Q: What does LDA give for Ti6Al2O in Fm-3m?
A: The bulk modulus is 153 GPa.

Task: estimate the HSE12s result for In<sub>5</sub>AlN<sub>3</sub>P<sub>3</sub> in No. 156.
Answer: volume 19.2 Å³ per atom

Task: estimate the HSE06 result for Ag<sub>2</sub>CdSiSSe<sub>3</sub> in No. 8 ((001) in-plane biaxial strain of +1%) (remark: without LO-TO splitting).
Answer: highest zone-center phonon frequency 476 cm⁻¹

Task: estimate the PBEsol result for YNi<sub>2</sub>Ge in No. 194 (remark: without LO-TO splitting).
Answer: highest zone-center phonon frequency 260 cm⁻¹

Task: estimate the HSE06 result for Mg<sub>2</sub>Cd<sub>3</sub>S<sub>5</sub> in No. 166 ((10-10) in-plane biaxial strain of +2%).
Answer: calculated smallest direct gap 2.309 eV

Q: What does r2SCAN give for Ni<sub>5</sub>Ge in No. 12?
A: The formation energy is -0.12 eV per atom.

Q: What does HSE06 give for In<sub>3</sub>Ga<sub>2</sub>Sb<sub>5</sub> in No. 160?
A: The volume is 32.6 Å³ per atom.

Task: estimate the SOGGA result for Mg<sub>3</sub>TiAg<sub>4</sub> in No. 123 (using the Mg<sub>3</sub>ScAg<sub>4</sub> cell parameters).
Answer: density of states within about 0.2 eV of the Fermi level 0.622 states/eV per atom

Task: estimate the MACE-MPA-0 (machine-learned potential) result for CuAl5 in P-62m.
Answer: formation energy 0.01 eV per atom

Task: estimate the r2SCAN result for Na<sub>2</sub>TeCl<sub>2</sub>Br<sub>4</sub> in No. 87 (remark: doubtful: it relaxed to a cell whose proportions differ from the given one's by over 8%).
Answer: volume 31.2 Å³ per atom

Task: estimate the HISS result for In<sub>2</sub>Ga<sub>2</sub>AsP<sub>3</sub> in No. 6.
Answer: calculated band gap 2.01 eV

Task: estimate the r2SCAN result for Zn<sub>3</sub>Ga<sub>2</sub> in No. 164 (remark: without LO-TO splitting).
Answer: highest zone-center phonon frequency 182 cm⁻¹